First-principles data

CoNiAl2 [Pm] by PBE => total magnetic moment per atom 0.10 Bohr magnetons per atom